First-principles data

Compound  Space group  Case  Functional  Ionization potential (IP) [eV]
rhombohedral Li2TaNbO6(11-20) slab  R-3  thickness t = 7.8 Å  GGA-PBE  6.91
tetragonal Cs2CdF4(001) slab  I4/mmm  thickness t = 14.9 Å  vdW-DF-cx  5.60